Calculated properties

Fe4Co5 [I4/mmm] / PBEsol / density of states within about 0.2 eV of the Fermi level 0.872 states/eV per atom / spin polarisation near the Fermi level -65.98 % / shear modulus (Hill average) 103.2 GPa / Young's modulus (Hill average) 268.0 GPa / elastic constant C11 300.4 GPa / elastic constant C12 183.1 GPa
(1 0 0)-oriented NiCoRu surface [No. 107], 10.2 Å thick / PBEsol / density of states within about 0.2 eV of the Fermi level 1.570 states/eV per atom / spin polarisation near the Fermi level -10.13 % / largest spin moment on one atom 1.748 μB